## MoI4/SiH2I2 thermal ALD of MoSi2 on Mo/Si-terminated tetragonal MoSi2(110), doses: 10 Pa for 2 s then 100 Pa for 10 s, with 5 s purges
a mean-field microkinetic model on rev-vdW-DF2 (worse than guessing on published processes) results
remark: this model missed its lab check; growth from the precursor alone may be false; some by-products' volatility is assumed; self-limited growth; the outcome rests on a by-product's vapour pressure, which is very unsure
net Mo atom uptake per ALD cycle at 400 °C: 4.5 atoms/nm²
net Si atom uptake per ALD cycle at 400 °C: 8.9 atoms/nm²

## thermal ALD of molybdenum films on Mo(321) from Mo(C6H6)2, with HCOOH as the second reactant, doses: 10 Pa for 2 s then 100 Pa for 10 s, with 5 s purges
a mean-field microkinetic model on r2SCAN+rVV10//rev-vdW-DF2 (worse than guessing on published processes) results
remark: this model missed its lab check; every site acts as a step edge in the model; the precursor already loosens a ligand as it lands; the model has no sink for the precursor's carbon, so any that stays limits growth; saturation is unsure, as dense layers rebuild the surface; self-limited growth, with solid MoO2 favoured
net Mo atom uptake per ALD cycle at 300 °C: 1.8 atoms/nm²

## thermal ALD of Mo5Si3 on Si-terminated Mo5Si3(110) from Mo(CO)6, then SiH2I2, doses: 10 Pa for 2 s then 100 Pa for 10 s, with 5 s purges
a mean-field microkinetic model on optB88-vdW//rev-vdW-DF2 (worse than guessing on published processes) results
remark: this model missed its lab check; growth from the precursor alone may be false; the model has no sink for the precursor's carbon, so any that stays limits growth; some by-products' volatility is assumed; unlimited, CVD-like growth from an endless supply of gas, off the film's composition
net Mo atom uptake per ALD cycle at 400 °C: 0.99 atoms/nm²
net Si atom uptake per ALD cycle at 400 °C: 2.0 atoms/nm²

## thermal ALD of Mo2N on Mo/N-terminated β-Mo2N(001) from MoH2Cp2, then NH3, then H2, doses: 10 Pa for 2 s then 100 Pa for 10 s then 100 Pa for 10 s, with 5 s purges
a mean-field microkinetic model on r2SCAN+rVV10//rev-vdW-DF2 (worse than guessing on published processes) results
remark: this model missed its lab check; the model lacks some of a nitride's states, so a lack of growth may be false; the precursor already loosens a ligand as it lands; the model has no sink for the precursor's carbon, so any that stays limits growth; saturation is unsure, as dense layers rebuild the surface; no growth of Mo2N; that may be false, as this functional puts deposition too far uphill
net Mo atom uptake per ALD cycle at 100 °C: 0.00 atoms/nm²
net N atom uptake per ALD cycle at 100 °C: 0.00 atoms/nm²